DFT results

At the DFT-LDA level, a P_C center in TaNb2CN2 (C2) (under +2.4% of biaxial strain in the (100) plane (on the ordered crystal's own axes), 1 in 4) shows a mean density of states in a window of roughly ±0.4 eV centred on EF of 0.371 states/eV per atom.